First-principles data

## Be3HgTe4 in No. 215
WC results
hole mass (harmonic mean over directions): 0.267 m_e
shear modulus (Hill average): 27.90 GPa
Young's modulus (Hill average): 71.69 GPa
elastic constant C11: 82.43 GPa
elastic constant C12: 41.95 GPa
elastic constant C44: 34.60 GPa

## MgCd2Cl6 in C2/m, sheet, 3 layers
LDA results
hole mass (harmonic mean over directions): 2.660 m_e

## SrPb4Se5 in No. 71
r2SCAN results
hole mass (harmonic mean over directions): 0.216 m_e

## Na2MgZrSe4 in No. 10
TM results
hole mass (harmonic mean over directions): 0.443 m_e

## ordered InTe0.5Se0.5 in No. 186, atomically thin sheet, 1 layer
r²SCAN+D3(BJ) results
hole mass (harmonic mean over directions): 0.239 m_e

## SnGeC5Si in No. 82
PBEsol results
hole mass (harmonic mean over directions): 0.383 m_e
median energy of the optical transitions: 6.104 eV
energy of mixing from SnGe6Si and SnC6Si in the I-4 structure: 57.00 meV/atom

## Be4SbAsN6 in Cm
HSE06 results
hole mass (harmonic mean over directions): 0.683 m_e
energy of mixing from Be2SbN3 and Be2AsN3 in the Cmc21 structure: 9.059 meV/atom

## SnPb5S3Se3 in No. 8
PBEsol results
remark: doubtful: the gap is so narrow that the bands may be inverted
hole mass (harmonic mean over directions): 0.127 m_e

## Rb5CuSb2 in No. 166
r2SCAN results
hole mass (harmonic mean over directions): 1.286 m_e
shear modulus (Hill average): 5.08 GPa
Young's modulus (Hill average): 13.75 GPa
elastic constant C11: 28.95 GPa
elastic constant C12: 12.25 GPa
elastic constant C13: 4.16 GPa

## Ga6AsN5 in No. 157
HLE17 results
hole mass (harmonic mean over directions): 0.419 m_e

## Mn2NiO8 in No. 147
r2SCAN results
hole mass (harmonic mean over directions): 1.567 m_e
largest spin moment on one atom: 1.496 μB

## LiAl5S4Se4 in No. 111
PBEsol results
hole mass (harmonic mean over directions): 1.352 m_e